First-principles data

| Crystal | Space group | Case | Functional | Remark | Result |
|---|---|---|---|---|---|
| hexagonal Mg3Au (0001) surface | #194 | 4.3 Å thick layer | GGA-PBE | - | mean NN distance 2.769 Å; separation of the film's two opposite outermost atomic planes 2.827 Å; minimum nearest-neighbour distance 2.712 Å |
| rhombohedral Ga2Se2Te | #166 | 2D form, layer count 2 | rev-vdW-DF2 | - | mean NN distance 2.613 Å; geometric thickness (center to center of the outermost atoms) 16.09 Å; mean interlayer distance 9.525 Å |
| trigonal TiNbAlC (10-10) surface | #164 | 5.3 Å thick layer | GGA-PBEsol | - | mean NN distance 2.247 Å; separation of the film's two opposite outermost atomic planes 5.785 Å; minimum nearest-neighbour distance 2.048 Å |
| ScVSi4 | - | thin (110)-oriented layer, ~8 Å thick, indexed on the ordered crystal's axes, outermost Sc replaced by La | GGA-PBEsol | doubtful: the cells may differ in a second way, such as a distortion that only some of them made, so their differences needn't come from the stated change | mean NN distance 2.473 Å; geometric thickness (center to center of the outermost atoms) 7.541 Å; minimum distance d_min from a substitution site to any atom in the rest of the slab 2.928 Å |
| c-boron nitride (110) surface | - | 16.6 Å thick layer | GGA-PBE | - | mean NN distance 1.545 Å; separation of the film's two opposite outermost atomic planes 15.38 Å; minimum nearest-neighbour distance 1.460 Å |
| rock-salt lead telluride (110) surface | - | 4.6 Å thick layer | GGA-PBE | - | mean NN distance 3.057 Å; separation of the film's two opposite outermost atomic planes 2.450 Å; minimum nearest-neighbour distance 3.057 Å |
| PbBr2 | R-3m | sheet, 2 layers | rev-vdW-DF2 | - | mean NN distance 3.062 Å; geometric thickness (center to center of the outermost atoms) 9.778 Å; mean interlayer distance 6.381 Å |
| Fe4Ni | C2/m | (100) surface, 5.7 Å film | GGA-PBEsol | - | mean NN distance 2.374 Å; separation of the film's two opposite outermost atomic planes 4.676 Å; minimum nearest-neighbour distance 2.338 Å |
| rhombohedral Zr3Te2S (10-10) surface | #155 | 9.2 Å thick layer | GGA-PBE | - | mean NN distance 2.711 Å; separation of the film's two opposite outermost atomic planes 8.315 Å; minimum nearest-neighbour distance 2.484 Å |
| wurtzite aluminum phosphide (11-20) surface | - | 9.7 Å thick layer | GGA-PBEsol | - | mean NN distance 2.336 Å; separation of the film's two opposite outermost atomic planes 8.059 Å; minimum nearest-neighbour distance 2.299 Å |
| orthorhombic Zr3CN2 (010) surface | #71 | 4.6 Å thick layer | GGA-PBEsol | - | mean NN distance 2.206 Å; separation of the film's two opposite outermost atomic planes 2.366 Å; minimum nearest-neighbour distance 2.196 Å |
| orthorhombic platinum silicide (010) surface | #62 | 5.4 Å thick layer | GGA-PBEsol | - | mean NN distance 2.377 Å; separation of the film's two opposite outermost atomic planes 3.502 Å; minimum nearest-neighbour distance 2.360 Å |
| rhombohedral BiSbSTe2 | #160 | 2D form, layer count 2 | PBE+D3(BJ) | - | mean NN distance 2.945 Å; geometric thickness (center to center of the outermost atoms) 16.75 Å; mean interlayer distance 9.508 Å |
| trigonal B2AlAsSb2 (11-20) surface | #156 | 3.8 Å thick layer | GGA-PBEsol | - | mean NN distance 2.159 Å; separation of the film's two opposite outermost atomic planes 2.677 Å; minimum nearest-neighbour distance 2.017 Å |
| tetragonal ordered Mg0.5Zn0.5F2 (100) surface | #113 | 7.1 Å thick layer | GGA-PBE | - | mean NN distance 1.975 Å; separation of the film's two opposite outermost atomic planes 6.811 Å; minimum nearest-neighbour distance 1.937 Å |
| rhombohedral Al2CTe (11-20) surface | #160 | 3.6 Å thick layer | GGA-PBEsol | - | mean NN distance 2.063 Å; separation of the film's two opposite outermost atomic planes 2.697 Å; minimum nearest-neighbour distance 1.870 Å |
| monoclinic ordered Pd2Ge0.5Si0.5 (100) surface | #12 | 6.6 Å thick layer | GGA-PBEsol | - | mean NN distance 2.407 Å; separation of the film's two opposite outermost atomic planes 4.547 Å; minimum nearest-neighbour distance 2.357 Å |
| monoclinic MgSnO2 (010) surface | #11 | 3.6 Å thick layer | GGA-PBEsol | - | mean NN distance 2.003 Å; separation of the film's two opposite outermost atomic planes 1.825 Å; minimum nearest-neighbour distance 1.961 Å |
| pseudobrookite-type trititanium pentoxide (001) surface | - | 9.7 Å thick layer | DFT-LDA | - | mean NN distance 1.873 Å; separation of the film's two opposite outermost atomic planes 8.493 Å; minimum nearest-neighbour distance 1.755 Å |
| cubic iron (001) surface | #225 | 15.4 Å thick layer | GGA-PBEsol | doubtful | mean NN distance 2.374 Å; separation of the film's two opposite outermost atomic planes 13.53 Å; minimum nearest-neighbour distance 2.340 Å |
| germanium telluride | - | thin (11-20)-oriented layer, thickness ≈ 13 Å, Pb substituted for the outermost Ge | GGA-PBE | - | mean NN distance 2.907 Å; geometric thickness (center to center of the outermost atoms) 11.05 Å; minimum distance d_min from a substitution site to any atom in the rest of the slab 3.016 Å |
| rhombohedral ordered Ta0.5Nb0.5C (11-20) surface | #166 | 4.7 Å thick layer | DFT-LDA | - | mean NN distance 2.146 Å; separation of the film's two opposite outermost atomic planes 3.121 Å; minimum nearest-neighbour distance 2.091 Å |
| monoclinic ZrSnS2Se2 | #6 | 2D form, layer count 2 | PBE+D3(BJ) | - | mean NN distance 2.591 Å; geometric thickness (center to center of the outermost atoms) 9.198 Å; mean interlayer distance 5.971 Å |
| hexagonal tungsten mononitride (10-10) surface | #186 | 7.5 Å thick layer | GGA-PBEsol | - | mean NN distance 1.972 Å; separation of the film's two opposite outermost atomic planes 5.918 Å; minimum nearest-neighbour distance 1.917 Å |